Simulation summary

r²SCAN gives TaNiPt2 (Pmmn, No. 59) a crystallographic density Dx of 18.09 g cm⁻³, a signed distance to the hull of all other phases (positive above) of -46 meV/atom, a cohesion energy of 6.66 eV/atom and an electronic density of states at the Fermi level N(EF) of 0.48 per eV per atom.
r²SCAN gives ZnScGaO4 (R3m, No. 160) a crystallographic density Dx of 5.14 g cm⁻³, a signed distance to the hull of all other phases (positive above) of 36 meV/atom and a cohesion energy of 5.40 eV/atom.
HSE06+TS (on r2SCAN+D4's structures) gives hafnium tritelluride (HfTe3) (P2_1/m, No. 11) (scheme: MBD-FI, parts: layers) a HSE06 exfoliation energy E_exf with TS dispersion correction of 28.7 meV/Å^2.
an independent-particle absorption spectrum (r2SCAN+rVV10, shifted to G0W0's gap) gives SbAsTe3 (C2/m, No. 12) a static birefringence Δn (IPA) of 0.984, a spread of the absorption onset energy E_onset between polarisations of 0.13 eV, a static refractive index in the independent-particle approximation of 5.27, an ion-clamped dielectric constant within the independent-particle approximation (IPA) of 27.72, a photovoltaic efficiency limit for an absorber thickness of 100 nm of 18.9 % and a calculated optical absorption edge minus bandgap of 0.23 eV.